First-principles data

RbGaSbH (space group P3m1), Si substituting for Sb, 1 in 9 by LDA → calculated width of the largest electronic gap close to E$_{F}$ 0.628 eV, calculated ε(lowest unoccupied) − ε(highest occupied) 0.000 eV
stannite ZnCu2GeS4 by DD-r2SCANH → calculated width of the largest electronic gap close to E$_{F}$ 1.504 eV, calculated ε(lowest unoccupied) − ε(highest occupied) 1.504 eV [experiment: band gap = 2.25 eV (stannite, 300 K, direct)]